Within PBEsol, carbon at an interstitial site in Ca$_{5}$Ni$_{2}$Sb (I4/mcm) is found to have a C binding energy (one added atom) of -0.07 eV, a relaxation volume Ω$_{rel}$ of an interstitial carbon atom of 9.3 Å^3 and a M$_{tot}$(host cell + one C atom) − M$_{tot}$(host cell) of 0.00 μ_B.
Interstitial C in Zr5O2N5 (C2/m) was studied in r2SCAN, where its C binding energy (one added atom) equals -2.39 eV, its relaxation volume Ω$_{rel}$ of an interstitial carbon atom equals 1.4 Å^3 and its M$_{tot}$(host cell + one C atom) − M$_{tot}$(host cell) equals 0.00 μ_B.